Calculations on Pb₂SnTiO₆ [P4mm] (at 6 GPa) with DFT-LDA yield a calculated lowest direct band-gap energy E_dir of 1.931 eV.
With HSE06@PBE, we obtain for zinc blende GeC (+2% biaxial strain in the (001) plane, other dimensions held) a calculated Eg of 2.2 eV.
Calculations on YScAlN3 [P3m1] with DFT (PBEsol) yield a single-crystal elastic constant C33 of 428.9 GPa, a single-crystal elastic constant C44 of 124.9 GPa, an isotropic Poisson ratio (VRH) of 0.248, an isotropic aggregate VP of 8.570 km/s, a transverse sound velocity vt of the polycrystalline aggregate of 4.959 km/s and a θD from the mean sound velocity of 731.4 K.
With DFT (PBE), we obtain for Hf3BC2 [I4/mmm] (at 12 GPa) a D(E) averaged from about 0.2 eV below to about 0.2 eV above EF of 0.259 states/eV per atom.
Calculations on Mg3Zn2S5 [Immm] (-3% uniaxial strain along [010], other dimensions held) with DFT (PBEsol) (remark: doubtful) yield a direction-averaged hole mass mh (harmonic mean) of 0.683 m0.
Calculations on Ni6BSi2 [P-62m] (+1.6% biaxial strain in the (10-10) plane) with DFT (PBE) yield a D(E) averaged from about 0.2 eV below to about 0.2 eV above EF of 0.459 states/eV per atom, an E_strain of 4.328 meV per atom and a half-trace of the in-plane stress tensor (compression negative) of 4.143 GPa.
With DFT (PBEsol), we obtain for Ba₂SnTiO₆ [Fm-3m] a V/N of 13 Å3/atom.
With r²SCAN+D3(BJ), we obtain for TiF₂Cl₂ [Cmmm] (+0.5% biaxial strain in the (010) plane) an E_strain of 0.390 meV per atom and a half-trace of the in-plane stress tensor (compression negative) of 0.846 GPa.